Calculated properties

Compound & System & Method & Remark & Barrier for the same area of wall without the defect [eV] \\
\hline
Y in place of Hf at the 180° domain wall on (110) in polar orthorhombic (Pca21) HfO2 & with the tetragonal pattern reversed and the polar layers in register, charge -1, defect at (0, 0, 0) of the non-polar parent's cell, one defect per 73 Å² of wall, wall moving with oxygen crossing the cation plane & r2SCAN on r2SCAN+rVV10 geometries & not checked against measurements; depends on the cell's width & 0.283 \\